{"formula": "Ru(tmm) adsorbed on Ru(0001) precovered with 11.8 O per nm²", "case": "1.02 nm² cell, tmm: trimethylenemethane", "xc": "r2SCAN+rVV10//rev-vdW-DF2", "remark": "the same calculation in rev-vdW-DF2 missed its lab check on clean surfaces", "ΔEf (vs. Ru(s), CH4(g), H2(g)) [eV]": 5.30}
{"formula": "nitrogen-on-oxygen substitutional defect in InGaZnO4 (amorphous)", "case": "mean across sites, EF at CBM, reservoirs ½N2 and ½O2", "xc": "HSE06 (relaxed in HSE06)", "remark": "a learned potential made the glass; not checked against measurements, and a related check on crystals missed", "formation energy of the defect in the +1 charge state [eV]": 5.75, "formation energy of the defect in the 0 charge state [eV]": 4.71, "formation energy of the defect in the -1 charge state [eV]": 3.84}
{"formula": "CH3CHOH adsorbed on Rh(111) with an Cl precoverage of 6.0 nm⁻²", "case": "surface cell area 1.01 nm²", "xc": "optB88-vdW//rev-vdW-DF2", "remark": "the same calculation in rev-vdW-DF2 missed its lab check on clean surfaces", "formation energy relative to CH4(g), H2O(g) and H2(g) [eV]": 1.30, "change in adsorption energy relative to the clean surface (positive = weaker binding) [eV]": 0.05}
{"formula": "MoCp(NO) adsorbed on Mo(110)", "xc": "rev-vdW-DF2", "remark": "this method missed its lab check", "formation energy w.r.t. Mo(s) + CH4(g) + NH3(g) + H2O(g) + H2(g) [eV]": 4.88}